Simulation summary

1. FeIn36Te18Se17 (P3m1): r2SCAN+rVV10 net magnetization 0.00 μ_B/atom